- ZrW2O8 (P-3m1): r2SCAN with spin–orbit coupling VB spin splitting 0.00 meV, VB spin-splitting coefficient α 0.00 eV Å, spin-splitting energy ΔE (CB) 0.00 meV, spin-splitting coefficient αCB 0.00 eV Å
- Gd2OsIrP2O2 (P-4m2), 193Ir Mössbauer effect: DFT (r2SCAN) Ir isomer shift δ (vs. Ir metal) -0.44 mm/s